Calculated properties

[r2SCAN] CdBe2O3 (P-421m): density ρ = 5.39 g/cm³, energy relative to the most stable decomposition products = 51 meV atom⁻¹, E_coh = 5.22 eV atom⁻¹
[r2SCAN] Cr2GaGe (P4/nmm, #129): largest site-resolved magnetic moment = 2.65 μB, magnetisation μ0M = 0.51 T, magnitude of the spin polarization at the Fermi level = 39 %
[r2SCAN] CuTiTaO5 (P2_1, #4): cell volume per atom = 13.9 Å³/atom
[r2SCAN+rVV10] AgGaNb2S5 (Pmmm): net magnetic moment μ = 0.00 μB per atom